When the tetragonal Nb5Te4 (110) surface (I4/m) (7.3 Å slab) is calculated with GGA-PBEsol, the surface energy σ is 0.6 J/m². We ran DFT-LDA on the tetragonal TaNbWMo (110) surface (P4mm) (4.5 Å slab) and found that its density of electronic states g(E) within roughly 0.2 eV on either side of the Fermi level is 1.457 states/eV per atom.